[DFT (PBEsol)] vanadium dioxide(R), (100) facet, 11.3-Å-thick slab: DOS near E_F (about ±0.2 eV) = 0.473 states/eV per atom, spin polarisation in the vicinity of the Fermi level = 81.12 %, maximum spin magnetic moment on a single atom = 0.913 Bohr magnetons
[DFT (PBEsol)] Ge2Si7C in Cm, neutral Ge-on-Si antisite (site 5 of 7), 30-atom cell: average outward displacement of the defect's nearest neighbors = 0.092 Å, displacement d_max of the most displaced host atom = 0.117 Å
[PBE+D3(BJ)] SSeTeZn3(11-20) in P3m1, 4.0-Å-thick slab (remark: doubtful: it includes the strain energy of another functional's geometry): surface energy per unit area = 0.40 J/m^2
[r2SCAN meta-GGA] GeSiW(010) in Cmmm, 8.0-Å-thick slab (remark: doubtful: it includes the strain energy of another functional's geometry): surface energy per unit area = 1.85 J/m^2